Computed values

Calculations on orthorhombic ScAu2Si (Cmcm, orthorhombic) with r2SCAN yield a V_zz(Au) of 8.43 ×10²¹ V/m² and an electric field gradient asymmetry η at the gold nucleus of 0.81.
With r2SCAN, we obtain for orthorhombic LaIrPtIn5 (Imm2, orthorhombic) a V_zz(Ir) of 4.83 ×10²¹ V/m² and an electric field gradient asymmetry η at the iridium nucleus of 0.32.
With r2SCAN, we obtain for tetragonal BaSrCa2Cu (P4/mmm, tetragonal) a V_zz(Ba) of -1.21 ×10²¹ V/m², an electric field gradient asymmetry η at the barium nucleus of 0.00, an absolute value of the nuclear quadrupole coupling constant of barium of 6.92 MHz, a highest-frequency Ba NQR line of 3.46 MHz, a V_zz(Sr) of -8.00 ×10²¹ V/m² and an electric field gradient asymmetry η at the strontium nucleus of 0.00.
Calculations on hexagonal Zr4AuC2Sb (P-6m2, hexagonal) with r2SCAN yield a V_zz(Au) of -30.8 ×10²¹ V/m², an electric field gradient asymmetry η at the gold nucleus of 0.00, an absolute value of the nuclear quadrupole coupling constant of gold of 407 MHz, a highest-frequency Au NQR line of 203 MHz and a V_zz(C) of 0.02 ×10²¹ V/m².
Calculations on tetragonal MoPt3 (P4/mmm, tetragonal) with r2SCAN yield a V_zz(Mo) of -0.06 ×10²¹ V/m², an absolute value of the nuclear quadrupole coupling constant of molybdenum of 0.032 MHz and a highest-frequency Mo NQR line of 0.010 MHz.
With r2SCAN+rVV10, we obtain for EuHgSnS4 (Ama2) a V_zz(Hg) of -28.4 ×10²¹ V/m² and an electric field gradient asymmetry η at the mercury nucleus of 0.68.
Calculations on hexagonal Y4AuC2S (P-6m2, hexagonal) with r2SCAN yield a V_zz(Au) of 32.4 ×10²¹ V/m², an electric field gradient asymmetry η at the gold nucleus of 0.00, an absolute value of the nuclear quadrupole coupling constant of gold of 428 MHz and a highest-frequency Au NQR line of 214 MHz.
With r2SCAN, we obtain for Ba6Ir2Au (P-31m) a V_zz(Ir) of -4.42 ×10²¹ V/m² and an electric field gradient asymmetry η at the iridium nucleus of 0.00.
With r2SCAN, we obtain for tetragonal NaIrAs (P4/nmm, tetragonal) a V_zz(Ir) of 5.03 ×10²¹ V/m² and an electric field gradient asymmetry η at the iridium nucleus of 0.00.
With r2SCAN, we obtain for tetragonal FeRuIr2 (I4/mmm, tetragonal) a V_zz(Ir) of 4.42 ×10²¹ V/m², an electric field gradient asymmetry η at the iridium nucleus of 0.14, an absolute value of the nuclear quadrupole coupling constant of iridium of 87.2 MHz and a highest-frequency Ir NQR line of 43.7 MHz.
With r2SCAN, we obtain for tetragonal Sr2IrAu3Ga4 (P-4m2, tetragonal) a V_zz(Ir) of -4.36 ×10²¹ V/m² and an electric field gradient asymmetry η at the iridium nucleus of 0.00.
With r2SCAN, we obtain for cubic PdHg4 (Im-3m, cubic) a V_zz(Hg) of -44.4 ×10²¹ V/m², an electric field gradient asymmetry η at the mercury nucleus of 0.00, an absolute value of the nuclear quadrupole coupling constant of mercury of 415 MHz and a highest-frequency Hg NQR line of 208 MHz.